Relaxed structures from a DFT study of a Si dangling bond (backed by three Si) near the interface of Al2O3 on Si(001)

They can include metastable forms and reference structures, such as a clean host or a free molecule. Learned potentials proposed many of the starting structures, and made any amorphous part.

A reaction's end (Al54FH5O93Si104), relaxed in r2SCAN:
257
Lattice="10.8885 0 0 0 10.8885 0 0.0498 0.3116 31.9149" pbc="T T T"
O 1.472 4.224 0.052
O 3.992 7.106 0.114
Si 8.361 2.583 0.541
Si 0.267 5.289 0.516
Si 5.053 5.931 0.545
Si 5.962 10.46 0.505
Si 10.682 0.438 0.673
Si 2.569 3.162 0.713
Si 3.014 8.271 0.734
Si 7.673 8.779 0.662
Si 6.846 1.357 1.84
Si 1.369 6.963 1.82
Si 9.555 4.178 1.858
Si 6.755 6.984 1.864
Si 9.478 9.689 1.869
Si 1.409 1.544 1.966
Si 4.087 4.339 1.999
Si 4.284 9.698 2.015
Si 5.506 2.851 3.165
Si 8.185 5.597 3.16
Si 0.012 8.314 3.178
Si 8.185 0.137 3.336
Si 2.816 0.163 3.25
Si 10.878 2.869 3.316
Si 2.693 5.665 3.323
Si 5.519 8.297 3.392
Si 4.14 1.547 4.606
Si 6.848 4.224 4.553
Si 1.365 4.253 4.649
Si 9.536 6.961 4.566
Si 1.397 9.674 4.559
Si 9.55 1.504 4.673
Si 4.09 6.967 4.683
Si 6.867 9.659 4.719
Si 0.053 0.132 5.965
Si 5.474 0.171 5.999
Si 2.756 2.884 5.973
Si 8.182 2.89 5.982
Si 5.481 5.569 5.955
Si 10.892 5.619 5.977
Si 2.731 8.341 5.99
Si 8.231 8.291 6.019
Si 1.399 1.504 7.334
Si 4.121 4.235 7.33
Si 9.547 4.247 7.344
Si 6.834 6.929 7.343
Si 1.382 6.969 7.347
Si 4.099 9.69 7.349
Si 9.594 9.674 7.346
Si 6.837 1.528 7.362
Si 2.742 0.146 8.713
Si 8.223 0.15 8.695
Si 0.022 2.866 8.69
Si 5.466 2.892 8.704
Si 2.765 5.597 8.686
Si 8.196 5.592 8.717
Si 0.043 8.331 8.717
Si 5.471 8.311 8.691
Si 4.11 1.515 10.04
Si 1.393 4.234 10.034
Si 6.856 9.67 10.043
Si 9.561 1.508 10.091
Si 6.838 4.232 10.075
Si 4.124 6.944 10.072
Si 9.556 6.984 10.056
Si 1.385 9.679 10.098
Si 5.511 0.18 11.368
Si 2.734 2.851 11.39
Si 8.168 2.858 11.445
Si 0.034 5.616 11.374
Si 5.525 5.614 11.447
Si 2.751 8.295 11.426
Si 8.2 8.322 11.443
Si 0.019 0.141 11.479
Si 4.152 4.177 12.698
Si 9.531 4.292 12.714
Si 4.174 9.688 12.678
Si 1.395 1.52 12.813
Si 6.822 1.482 12.843
Si 1.371 6.934 12.788
Si 6.894 6.967 12.86
Si 9.511 9.681 12.857
Si 2.812 5.519 14.012
Si 10.834 2.941 14.062
Si 5.519 8.422 14.107
Si 2.844 10.99 14.066
Si 5.439 2.86 14.171
Si 8.262 5.57 14.235
Si 10.867 8.275 14.174
Si 8.14 0.145 14.284
Si 4.139 6.973 15.264
Si 1.434 4.19 15.369
Si 1.425 9.675 15.376
Si 9.489 1.658 15.527
Si 6.815 4.193 15.543
Si 4.091 1.469 15.564
Si 9.588 6.939 15.693
Si 6.756 9.678 15.726
Si 0.449 0.605 16.423
Si 2.152 2.282 16.575
Si 2.664 8.139 16.622
Si 5.673 5.902 16.65
Si 0.512 5.804 16.762
Si 7.945 2.727 17.047
Si 7.962 8.093 17.036
Si 5.582 0.427 17.102
O 1.565 7.017 17.171
O 6.84 6.896 17.299
O 6.957 1.381 17.515
H 4.871 5.361 17.765
O 3.597 8.72 17.794
H 0.137 0.317 17.851
O 2.2 2.354 18.238
O 0.429 5.032 18.206
O 8.512 8.748 18.401
O 8.283 3.349 18.475
O 5.185 0.371 18.739
Al 1.068 3.626 19.249
Al 1.616 0.852 19.286
O 1.51 10.027 19.273
Al 7.023 0.884 19.412
Al 3.744 8.268 19.452
O 8.785 0.61 19.601
O 2.513 4.671 19.583
O 5.446 7.623 19.589
O 0.346 2.052 19.68
Al 1.174 6.05 19.746
O 5.438 4.699 19.819
O 7.935 5.619 19.857
Al 8.652 9.635 19.935
Al 6.272 6.163 20.02
O 2.261 7.474 19.999
Al 7.632 3.781 20.146
O 10.703 7.209 20.087
O 6.585 2.294 20.317
O 6.911 10.163 20.32
Al 4.438 0.201 20.427
Al 0.869 8.782 20.351
O 2.894 1.047 20.513
Al 9.834 1.602 20.628
Al 3.92 4.427 20.564
O 0.291 4.682 20.574
Al 9.136 6.633 20.701
O 4.29 9.393 20.709
O 10.183 9.632 20.799
Al 6.035 8.705 20.977
O 8.095 8.11 21.087
O 9.078 3.135 21.159
O 4.144 3.036 21.622
O 6.118 6.627 21.774
O 5.235 0.729 21.929
O 10.621 0.932 22.042
O 6.938 4.059 22.049
O 3.423 5.499 21.991
Al 2.82 1.913 22.058
Al 5.86 2.498 22.065
Al 10.454 4.435 22.145
O 1.393 9.213 22.107
O 9.099 5.691 22.231
O 1.531 3.121 22.367
Al 10.656 10.035 22.513
Al 4.666 6.467 22.744
O 6.233 9.137 22.742
O 7.381 1.668 22.902
Al 8.222 8.445 22.89
Al 6.684 10.93 22.911
Al 8.338 3.119 22.968
Al 2.191 4.647 22.966
O 0.738 5.607 23.052
Al 7.237 5.577 23.094
O 10.012 8.304 23.174
O 2.187 0.899 23.332
O 3.996 7.962 23.261
O 8.369 10.218 23.252
O 10.082 3.171 23.445
Al 2.443 8.771 23.405
Al 0.437 1.807 23.511
Al 10.919 6.992 23.943
O 5.31 2.728 23.963
O 5.502 5.57 23.977
O 7.669 7.148 23.957
O 10.77 10.817 24.243
O 7.96 4.347 24.303
Al 4.997 9.178 24.276
O 3.013 4.12 24.411
O 5.755 10.827 24.505
O 1.48 7.843 24.571
Al 4.771 4.204 24.701
O 3.221 9.765 24.712
Al 9.155 10.482 24.839
Al 2.163 0.444 25.085
Al 5.091 1.422 25.088
O 1.054 2.058 25.295
O 10.262 6.156 25.348
Al 8.88 5.061 25.587
Al 7.414 7.679 25.647
O 5.723 8.287 25.644
O 3.463 1.577 25.7
O 8.573 9.045 25.701
Al 2.33 3.164 25.843
O 8.58 0.611 26.183
Al 2.015 8.436 26.198
O 7.731 6.095 26.441
O 1.457 10.219 26.435
O 4.508 4.343 26.479
O 1.867 4.918 26.518
O 5.893 2.019 26.56
O 9.884 4.216 26.797
O 3.487 7.437 26.756
Al 0.299 5.739 26.894
Al 3.401 5.702 27.052
Al 7.371 1.365 27.169
O 0.813 7.515 27.175
Al 5.203 8.109 27.418
Al 8.246 9.747 27.369
O 2.744 2.896 27.732
Al 4.741 2.866 27.672
O 7.263 8.285 27.669
Al 0.428 10.858 27.739
Al 9.691 2.975 27.984
O 9.956 9.721 27.959
O 7.982 2.637 28.17
Al 7.632 6.588 28.169
O 7.065 10.884 28.212
O 10.638 1.52 28.328
O 5.673 6.544 28.272
O 4.694 9.424 28.379
O 9.455 6.881 28.523
Al 10.66 8.128 28.483
O 0.533 5.206 28.652
O 4.447 1.354 28.767
O 3.327 5.279 28.836
Al 2.718 1.541 28.945
Al 1.924 4.187 28.876
O 1.813 10.942 28.933
O 5.613 3.778 28.954
Al 5.469 10.75 29.118
O 7.983 5.205 29.263
Al 5.008 5.4 29.415
Al 7.3 3.625 29.512
Al 9.84 5.403 29.597
O 9.919 3.509 29.679
O 1.664 2.689 29.899
O 0.606 8.573 29.872
Al 10.864 2.071 30.171
Al 1.409 9.947 30.374
O 5.699 10.92 30.842
O 0.387 0.429 31.025
F 8.113 8.701 31.048
O 7.533 3.164 31.144
O 5.481 5.559 31.05
O 10.399 6.02 31.119
O 2.605 9.649 31.532
H 3.442 2.842 31.559
H 7.661 5.819 31.624
H 8.309 6.108 31.846
O 9.776 1.985 31.882

A reaction's end (Al54FH5O93Si104), relaxed in HSE06:
257
Lattice="10.8885 0 0 0 10.8885 0 0.0498 0.3116 31.9149" pbc="T T T"
O 1.424 4.242 0.094
O 4.026 7.099 0.128
Si 0.211 5.295 0.54
Si 5.085 5.914 0.524
Si 6.001 10.445 0.513
Si 8.368 2.589 0.55
Si 10.704 0.48 0.695
Si 2.548 3.201 0.727
Si 3.027 8.253 0.726
Si 7.761 8.833 0.811
Si 1.368 6.966 1.82
Si 6.795 6.966 1.85
Si 6.866 1.358 1.853
Si 9.548 4.173 1.895
Si 1.428 1.569 1.995
Si 4.101 4.354 2.003
Si 4.301 9.683 2.004
Si 9.537 9.765 1.981
Si 5.515 2.855 3.167
Si 8.201 5.601 3.184
Si 0.053 8.326 3.213
Si 2.845 0.167 3.251
Si 10.887 2.876 3.345
Si 2.701 5.676 3.326
Si 8.201 0.187 3.394
Si 5.54 8.281 3.378
Si 4.158 1.553 4.613
Si 6.854 4.231 4.564
Si 9.556 6.972 4.58
Si 1.432 9.689 4.579
Si 9.566 1.537 4.723
Si 1.38 4.264 4.66
Si 4.104 6.975 4.685
Si 6.879 9.658 4.718
Si 0.075 0.143 5.98
Si 5.49 0.174 6.002
Si 2.771 2.891 5.977
Si 8.191 2.92 6.01
Si 0.022 5.63 5.989
Si 5.491 5.577 5.96
Si 8.246 8.301 6.026
Si 2.759 8.353 6.003
Si 1.417 1.516 7.344
Si 4.134 4.241 7.334
Si 6.848 6.938 7.345
Si 6.852 1.534 7.367
Si 9.563 4.268 7.362
Si 1.402 6.981 7.353
Si 4.12 9.701 7.361
Si 9.611 9.683 7.351
Si 2.759 0.157 8.72
Si 8.242 0.161 8.697
Si 0.039 2.878 8.695
Si 5.479 2.898 8.706
Si 2.782 5.606 8.688
Si 8.21 5.61 8.727
Si 0.061 8.341 8.72
Si 5.491 8.321 8.696
Si 4.126 1.525 10.045
Si 1.411 4.244 10.036
Si 6.876 9.68 10.044
Si 9.578 1.519 10.093
Si 6.852 4.242 10.073
Si 4.142 6.954 10.071
Si 9.573 6.998 10.059
Si 1.402 9.69 10.1
Si 5.53 0.19 11.365
Si 2.75 2.861 11.392
Si 8.182 2.869 11.441
Si 0.052 5.626 11.37
Si 5.541 5.625 11.444
Si 2.768 8.306 11.423
Si 8.219 8.335 11.443
Si 0.036 0.152 11.479
Si 4.168 4.189 12.694
Si 9.548 4.302 12.705
Si 4.193 9.697 12.671
Si 1.41 1.53 12.814
Si 6.837 1.495 12.836
Si 1.389 6.943 12.782
Si 6.911 6.976 12.855
Si 9.529 9.694 12.853
Si 2.827 5.528 14.007
Si 10.846 2.951 14.055
Si 5.535 8.43 14.1
Si 2.866 11.003 14.058
Si 5.457 2.875 14.164
Si 8.283 5.581 14.223
Si 10.885 8.284 14.163
Si 8.157 0.158 14.27
Si 4.16 6.976 15.258
Si 1.444 4.199 15.358
Si 1.451 9.679 15.357
Si 9.503 1.666 15.515
Si 6.841 4.204 15.53
Si 4.108 1.485 15.553
Si 9.605 6.95 15.679
Si 6.775 9.694 15.708
Si 0.473 0.613 16.391
Si 2.16 2.292 16.558
Si 5.703 5.911 16.641
Si 2.68 8.139 16.61
Si 0.523 5.811 16.755
Si 7.961 2.733 17.039
Si 7.982 8.111 17.016
Si 5.604 0.443 17.082
O 1.573 7.025 17.135
O 6.859 6.923 17.268
O 6.975 1.388 17.497
H 0.161 0.322 17.819
H 4.928 5.359 17.767
O 3.596 8.709 17.795
O 2.178 2.358 18.219
O 0.445 5.047 18.201
O 8.526 8.762 18.381
O 8.291 3.348 18.468
O 5.203 0.385 18.714
Al 1.062 3.625 19.246
Al 1.609 0.851 19.278
O 1.485 10.031 19.277
Al 7.03 0.889 19.401
Al 3.732 8.257 19.453
O 8.785 0.606 19.599
O 2.497 4.663 19.606
O 5.428 7.597 19.619
O 0.344 2.049 19.678
O 5.406 4.696 19.828
Al 1.158 6.041 19.756
O 7.918 5.605 19.864
Al 8.645 9.63 19.925
O 2.243 7.471 19.991
Al 7.644 3.77 20.145
Al 6.257 6.141 20.061
O 10.689 7.197 20.094
O 6.587 2.296 20.308
Al 0.853 8.776 20.347
O 6.909 10.161 20.294
Al 4.447 0.212 20.397
O 2.902 1.053 20.488
Al 9.834 1.594 20.624
Al 3.902 4.418 20.585
O 0.27 4.669 20.567
Al 9.12 6.625 20.708
O 4.29 9.407 20.674
O 10.165 9.616 20.797
Al 6.027 8.719 20.956
O 8.072 8.099 21.079
O 9.072 3.123 21.157
O 4.139 3.022 21.63
O 6.119 6.59 21.804
O 5.24 0.724 21.905
O 10.615 0.915 22.032
Al 2.814 1.896 22.047
O 3.412 5.482 22.014
Al 5.86 2.491 22.06
O 6.937 4.044 22.058
Al 10.438 4.425 22.14
O 1.37 9.193 22.103
O 9.089 5.682 22.233
O 1.534 3.106 22.371
Al 10.638 10.019 22.507
O 6.217 9.128 22.721
Al 4.66 6.452 22.759
O 7.369 1.661 22.906
Al 8.198 8.426 22.891
Al 6.671 10.922 22.898
Al 8.33 3.112 22.972
Al 2.174 4.632 22.979
O 0.721 5.591 23.049
Al 7.225 5.563 23.109
O 3.977 7.955 23.233
O 9.991 8.287 23.169
O 8.352 10.204 23.233
O 2.172 0.877 23.311
O 10.076 3.152 23.43
Al 2.418 8.746 23.398
Al 0.434 1.792 23.495
Al 10.893 6.972 23.939
O 5.295 2.717 23.965
O 5.485 5.552 23.993
O 7.655 7.132 23.967
O 10.752 10.807 24.231
O 7.966 4.341 24.314
Al 4.973 9.166 24.25
O 2.985 4.131 24.442
O 5.729 10.812 24.479
O 1.457 7.822 24.564
Al 4.752 4.186 24.704
O 3.193 9.742 24.697
Al 9.139 10.46 24.817
Al 2.146 0.422 25.065
Al 5.084 1.405 25.079
O 1.053 2.036 25.28
O 10.268 6.129 25.355
Al 8.862 5.063 25.613
O 5.688 8.267 25.605
O 3.452 1.546 25.665
Al 7.392 7.666 25.666
O 8.579 9.019 25.663
Al 2.342 3.118 25.843
O 8.533 0.561 26.177
Al 1.991 8.42 26.186
O 1.445 10.206 26.432
O 4.506 4.312 26.478
O 7.738 6.097 26.481
O 5.875 1.979 26.566
O 1.867 4.86 26.627
O 3.456 7.422 26.737
O 9.878 4.204 26.807
Al 0.286 5.727 26.91
Al 3.441 5.692 27.068
Al 7.354 1.338 27.184
O 0.794 7.505 27.179
Al 8.233 9.746 27.31
Al 5.18 8.102 27.381
O 7.221 8.286 27.566
O 2.775 2.841 27.706
Al 4.742 2.841 27.681
Al 0.417 10.85 27.737
O 9.937 9.717 27.931
Al 9.672 2.972 27.998
O 7.97 2.608 28.179
O 5.607 6.511 28.209
Al 7.595 6.63 28.235
O 7.066 10.857 28.223
O 10.627 1.513 28.323
O 4.692 9.409 28.366
Al 10.641 8.132 28.473
O 9.421 6.915 28.575
O 0.499 5.229 28.677
O 4.45 1.33 28.801
Al 1.903 4.188 28.754
O 3.323 5.25 28.833
Al 2.721 1.533 28.948
O 1.798 10.943 28.94
O 5.614 3.757 28.953
Al 5.469 10.72 29.123
O 7.988 5.172 29.241
Al 5 5.379 29.403
Al 7.297 3.612 29.521
Al 9.809 5.402 29.61
O 9.915 3.495 29.684
O 1.663 2.712 29.848
O 0.537 8.616 29.88
F 7.122 7.575 30.075
Al 10.884 2.079 30.156
Al 1.397 9.954 30.382
H 7.739 8.03 30.647
O 5.748 10.867 30.849
O 5.456 5.506 31.043
O 0.409 0.457 31.052
O 7.541 3.165 31.158
O 10.273 5.996 31.176
H 8.46 8.868 31.383
O 2.602 9.609 31.515
H 3.385 2.872 31.557
O 9.788 2.002 31.907

A reaction's end (Al54FH5O93Si104), relaxed in HSE06:
257
Lattice="10.8885 0 0 0 10.8885 0 0.0498 0.3116 31.9149" pbc="T T T"
O 1.428 4.209 0.105
O 4.004 7.095 0.148
H 10.578 8.314 0.329
Si 5.077 5.922 0.546
Si 5.951 10.454 0.527
Si 8.361 2.58 0.55
Si 0.226 5.272 0.554
Si 10.68 0.455 0.677
Si 2.545 3.164 0.743
Si 7.673 8.795 0.702
Si 3.005 8.242 0.758
Si 6.844 1.354 1.853
Si 9.536 4.165 1.893
Si 1.36 6.941 1.851
Si 6.777 6.969 1.864
Si 9.463 9.727 1.915
Si 1.402 1.541 1.996
Si 4.091 4.339 2.002
Si 4.272 9.685 2.026
Si 5.502 2.848 3.172
Si 8.185 5.593 3.184
Si 0.01 8.322 3.197
Si 2.813 0.155 3.268
Si 10.87 2.86 3.342
Si 2.697 5.653 3.341
Si 8.171 0.156 3.372
Si 5.523 8.282 3.389
Si 4.14 1.543 4.616
Si 6.841 4.221 4.567
Si 9.538 6.963 4.581
Si 1.396 9.671 4.579
Si 9.543 1.509 4.705
Si 1.365 4.245 4.664
Si 4.094 6.962 4.692
Si 6.86 9.651 4.728
Si 0.053 0.131 5.981
Si 5.471 0.165 6.008
Si 2.756 2.877 5.984
Si 8.177 2.898 6.002
Si 5.481 5.567 5.967
Si 10.894 5.618 5.987
Si 2.735 8.339 6
Si 8.229 8.29 6.029
Si 1.399 1.501 7.346
Si 4.12 4.231 7.337
Si 6.835 1.524 7.369
Si 9.548 4.252 7.356
Si 6.835 6.927 7.351
Si 1.386 6.967 7.354
Si 4.098 9.688 7.359
Si 9.593 9.672 7.355
Si 2.742 0.145 8.722
Si 8.225 0.151 8.7
Si 0.024 2.867 8.695
Si 5.466 2.889 8.709
Si 2.768 5.596 8.691
Si 8.199 5.596 8.726
Si 0.046 8.33 8.721
Si 5.473 8.312 8.696
Si 4.111 1.514 10.045
Si 1.396 4.233 10.037
Si 6.86 9.67 10.045
Si 9.564 1.509 10.094
Si 6.84 4.232 10.075
Si 4.127 6.944 10.074
Si 9.56 6.986 10.06
Si 1.387 9.678 10.103
Si 5.516 0.181 11.367
Si 2.737 2.852 11.392
Si 8.17 2.86 11.443
Si 0.04 5.617 11.372
Si 5.529 5.616 11.445
Si 2.756 8.296 11.426
Si 8.205 8.325 11.443
Si 0.023 0.143 11.48
Si 4.156 4.18 12.694
Si 9.536 4.294 12.707
Si 4.18 9.689 12.674
Si 1.399 1.522 12.815
Si 6.825 1.486 12.838
Si 1.377 6.934 12.785
Si 6.899 6.968 12.856
Si 9.516 9.684 12.854
Si 2.818 5.521 14.008
Si 10.836 2.944 14.056
Si 5.525 8.424 14.101
Si 2.855 10.995 14.06
Si 5.446 2.867 14.164
Si 8.273 5.574 14.225
Si 10.874 8.277 14.165
Si 8.147 0.15 14.272
Si 4.15 6.97 15.259
Si 1.435 4.193 15.359
Si 1.439 9.673 15.36
Si 9.495 1.659 15.516
Si 6.83 4.198 15.53
Si 4.1 1.477 15.554
Si 9.596 6.943 15.682
Si 6.766 9.686 15.711
Si 0.464 0.609 16.396
Si 2.154 2.286 16.558
Si 5.694 5.906 16.641
Si 2.672 8.136 16.611
Si 0.517 5.806 16.756
Si 7.953 2.729 17.037
Si 7.974 8.105 17.021
Si 5.598 0.436 17.084
O 1.566 7.021 17.142
O 6.851 6.914 17.276
O 6.969 1.384 17.499
H 0.153 0.32 17.825
H 4.915 5.356 17.766
O 3.59 8.709 17.794
O 2.179 2.357 18.22
O 0.442 5.043 18.204
O 8.518 8.758 18.386
O 8.281 3.348 18.465
O 5.2 0.379 18.718
Al 1.067 3.625 19.245
Al 1.613 0.853 19.28
O 1.489 10.033 19.278
Al 7.028 0.889 19.4
Al 3.732 8.263 19.451
O 8.785 0.607 19.599
O 2.504 4.665 19.601
O 5.43 7.607 19.612
O 0.347 2.05 19.681
O 5.416 4.699 19.825
Al 1.163 6.043 19.752
O 7.922 5.611 19.859
Al 8.646 9.634 19.926
Al 6.261 6.151 20.045
O 2.246 7.473 19.994
Al 7.636 3.774 20.14
O 10.693 7.2 20.093
O 6.583 2.295 20.307
Al 0.856 8.78 20.347
O 6.91 10.165 20.303
Al 4.45 0.211 20.402
O 2.905 1.052 20.492
Al 9.835 1.597 20.624
Al 3.909 4.422 20.579
O 0.282 4.669 20.57
Al 9.122 6.631 20.701
O 4.29 9.406 20.683
O 10.168 9.622 20.801
Al 6.028 8.718 20.962
O 8.079 8.106 21.079
O 9.071 3.127 21.152
O 4.142 3.028 21.628
O 6.122 6.605 21.791
O 5.234 0.729 21.913
O 10.616 0.922 22.037
O 6.937 4.051 22.048
O 3.42 5.489 22.008
Al 2.826 1.892 22.052
Al 5.86 2.495 22.058
Al 10.442 4.435 22.138
O 1.378 9.203 22.101
O 9.092 5.688 22.227
O 1.544 3.101 22.381
Al 10.646 10.028 22.511
O 6.225 9.135 22.728
Al 4.666 6.462 22.75
O 7.371 1.666 22.9
Al 8.209 8.44 22.885
Al 6.673 10.928 22.903
Al 8.332 3.116 22.959
Al 2.185 4.633 22.974
O 0.732 5.594 23.04
Al 7.231 5.572 23.094
O 3.994 7.965 23.244
O 10 8.297 23.172
O 8.356 10.213 23.248
O 2.182 0.87 23.316
O 10.079 3.162 23.426
Al 2.434 8.76 23.39
Al 0.441 1.802 23.494
Al 10.912 6.981 23.929
O 5.301 2.727 23.964
O 5.497 5.566 23.984
O 7.661 7.145 23.956
O 10.758 10.812 24.238
O 7.964 4.344 24.299
Al 4.987 9.171 24.269
O 3.001 4.138 24.437
O 1.479 7.824 24.547
O 5.73 10.822 24.485
Al 4.767 4.201 24.702
O 3.199 9.735 24.719
Al 9.143 10.475 24.832
Al 2.147 0.43 25.074
Al 5.088 1.419 25.083
O 1.058 2.049 25.278
O 10.272 6.127 25.33
Al 8.878 5.058 25.584
Al 7.408 7.68 25.647
O 5.718 8.29 25.639
O 3.455 1.557 25.67
O 8.569 9.039 25.69
Al 2.349 3.129 25.838
O 8.541 0.591 26.179
Al 2.022 8.435 26.166
O 7.745 6.102 26.444
O 1.457 10.215 26.442
O 4.529 4.35 26.477
O 5.884 2.01 26.561
O 1.873 4.872 26.599
O 3.486 7.435 26.747
O 9.882 4.214 26.797
Al 0.292 5.727 26.888
Al 3.428 5.704 27.052
O 0.803 7.498 27.112
Al 7.362 1.368 27.184
Al 8.237 9.764 27.348
Al 5.209 8.12 27.418
O 2.794 2.878 27.708
Al 4.764 2.878 27.684
O 7.259 8.293 27.651
Al 0.443 10.854 27.76
O 9.948 9.734 27.924
Al 9.687 2.979 27.99
O 7.976 2.652 28.169
Al 7.637 6.603 28.171
O 7.071 10.891 28.229
O 10.635 1.522 28.328
O 5.677 6.555 28.268
Al 10.66 8.138 28.4
O 4.711 9.433 28.384
O 9.452 6.907 28.534
O 0.516 5.237 28.66
O 4.472 1.371 28.797
Al 1.922 4.211 28.771
O 3.344 5.28 28.825
O 1.835 10.989 28.944
Al 2.746 1.575 28.955
O 5.634 3.796 28.956
Al 5.478 10.754 29.138
O 7.987 5.237 29.291
Al 5.019 5.412 29.417
Al 7.318 3.648 29.528
Al 9.836 5.423 29.612
O 9.914 3.517 29.674
O 0.697 8.624 29.71
O 1.667 2.737 29.85
Al 10.885 2.093 30.16
Al 1.436 9.97 30.364
O 5.694 10.908 30.864
O 0.402 0.448 31.032
O 5.5 5.574 31.045
F 8.117 8.729 31.09
O 7.542 3.173 31.156
O 10.332 5.998 31.169
H 10.695 8.37 31.538
H 3.384 2.831 31.574
O 2.57 9.605 31.558
O 9.785 2.001 31.89
